DFT results

FeOCl-type ZrNBr, +1.6% (001) biaxial strain | r²SCAN+D3(BJ) | calculated min. direct gap 2.066 eV
CuInNCl [R3m] | DFT (PBE) (remark: doubtful) | density of electronic states g(E) within roughly 0.2 eV on either side of the Fermi level 0.100 states/eV per atom
Sr2RuTaO6 [P4/mmm] | DFT (PBEsol) | volume per atom 12.6 Å³ per atom
D019 Ti3Ga [P6_3/mmc], uniaxial [11-20] strain of +1.5% | DFT (PBEsol) | total energy per atom referenced to zero strain 1.138 meV per atom | uniaxial stress (tension positive) 1.798 GPa